We ran r²SCAN on an O atom (bonded to 1 In, 1 Ga and 2 Zn; 3.21 Å from the defect) at an O vacancy holding one H (charge +1; as H on metal; the missing O was bonded to 3 Ga and 1 Zn; nearest metals Ga at 2.1 Å, Zn at 2.2 Å, Ga at 2.4 Å, Ga at 2.5 Å and Ga at 3.1 Å) in reduced-density amorphous InGaZnO4 (ρ = 5.53 g cm⁻³) (remark: not checked against measurements; a learned potential made the glass; the structure isn't a minimum in HSE06; without the cell's charged background, about 0.2 eV higher per unit of positive charge; with the core hole its sign may differ) and found that its initial-state O 1s binding-energy shift (relative to its element's mean in the defect-free film) is 0.74 eV and its initial-state O 1s binding-energy shift (relative to the same atom without the defect) is 0.23 eV.
We ran r²SCAN on an O atom (bonded to 2 In and 2 Zn; 3.26 Å from the defect) at interstitial H (charge -1; as a hydroxyl; nearest metals Zn at 2.4 Å, In at 2.5 Å, In at 2.6 Å, In at 2.9 Å and In at 3.1 Å) in amorphous In-Ga-Zn oxide (In:Ga:Zn = 5:1:3) (remark: not checked against measurements; a learned potential made the glass; it may ionize in a larger cell; metals trap two of the electrons, and in HSE06 such forms are almost never as stable as charge +1; includes a lasting rearrangement of the glass; without the cell's charged background, about 0.2 eV higher per unit of positive charge; with the core hole its sign may differ) and found that its initial-state O 1s binding-energy shift (relative to its element's mean in the defect-free film) is 0.21 eV and its initial-state O 1s binding-energy shift (relative to the same atom without the defect) is 0.02 eV.
We ran r²SCAN on an O atom (bonded to 1 In, 2 Ga and 1 Zn; 2.50 Å from the defect) at an O vacancy (charge +2; the missing O was bonded to 2 In, 1 Ga and 1 Zn; nearest metals Ga at 2.1 Å, In at 2.3 Å, Zn at 2.5 Å, In at 2.7 Å and Ga at 3.6 Å) in amorphous multicomponent oxide with In, Ga and Zn cations in a mole ratio of 1:3:2 (remark: not checked against measurements; a learned potential made the glass; includes a lasting rearrangement of the glass; without the cell's charged background, about 0.2 eV higher per unit of positive charge; with the core hole its sign may differ) and found that its initial-state O 1s binding-energy shift (relative to its element's mean in the defect-free film) is 0.85 eV and its initial-state O 1s binding-energy shift (relative to the same atom without the defect) is 0.22 eV.
We ran r²SCAN on an O atom (bonded to 3 In and 1 Zn; to 3 In without the defect; 3.03 Å from the defect) at an O vacancy holding one H (charge -1; as H on metal; the missing O was bonded to 1 In, 1 Ga and 2 Zn; nearest metals Zn at 1.6 Å, In at 2.0 Å, In at 2.2 Å, Zn at 2.3 Å and Ga at 3.0 Å) in amorphous multicomponent oxide with In, Ga and Zn cations in a mole ratio of 4:2:3 (remark: not checked against measurements; a learned potential made the glass; it may ionize in a larger cell; metals trap two of the electrons, and in HSE06 such forms are almost never as stable as charge +1; without the cell's charged background, about 0.2 eV higher per unit of positive charge; with the core hole its sign may differ) and found that its initial-state O 1s binding-energy shift (relative to its element's mean in the defect-free film) is 0.22 eV and its initial-state O 1s binding-energy shift (relative to the same atom without the defect) is 0.47 eV.